First-principles data

cubic trisodium orthovanadate (Na3VO4) [I-43m] by r2SCAN => density 3.05 g/cm3, cohesive energy 4.67 eV per atom [measured: Na3VO4 (cubic): density 2.722 g/cm³]
tetragonal LiCu3Se3 [I4/mmm] by r2SCAN+rVV10 => density 5.45 g/cm3, cohesive energy 3.55 eV per atom, Fermi-level density of states 0.531 per eV per atom
rhombohedral Y2Co7 [R-3m] by PBE => density 7.62 g/cm3, energy above the lowest-energy combination of other phases 7 meV atom⁻¹, cohesive energy 4.98 eV per atom, Fermi-level density of states 1.61 per eV per atom
orthorhombic RbPdAuS2 [Fddd], ISPIN = 1 by r2SCAN+rVV10 => density 6.13 g/cm3, cohesive energy 3.75 eV per atom
tetragonal SmZn2Ge2 [I4/mmm] by PBE => density 7.29 g/cm3, energy above the lowest-energy combination of other phases 49 meV atom⁻¹, Fermi-level density of states 0.37 per eV per atom
rhombohedral LiScTi2O6 [R3] by r2SCAN => density 3.84 g/cm3, cohesive energy 6.53 eV per atom
cubic Fe7Al [Im-3m] by r2SCAN => density 7.28 g/cm3, energy above the lowest-energy combination of other phases 6 meV atom⁻¹, cohesive energy 4.63 eV per atom, Fermi-level density of states 0.37 per eV per atom
Ba3Cd2O3S2 [R3m] by r2SCAN => density 5.29 g/cm3, energy above the lowest-energy combination of other phases 20 meV atom⁻¹, cohesive energy 4.32 eV per atom
Li3GdF6 [P4/nmm] by r2SCAN+rVV10 => density 4.73 g/cm3, energy above the lowest-energy combination of other phases 74 meV atom⁻¹, cohesive energy 5.08 eV per atom
monoclinic K2CaAs2O7 [C2/c] by r2SCAN => density 3.39 g/cm3, energy above the lowest-energy combination of other phases -28 meV atom⁻¹, cohesive energy 4.52 eV per atom
orthorhombic Li2VO2(PO4) [Pna2_1] by r2SCAN+U => density 3.14 g/cm3, energy above the lowest-energy combination of other phases 5 meV atom⁻¹
kutnahorite (CaMn(CO3)2) by r2SCAN+U => density 3.18 g/cm3, energy above the lowest-energy combination of other phases -1 meV atom⁻¹ [measured: density 3.12 g/cm³ (kutnohorite)]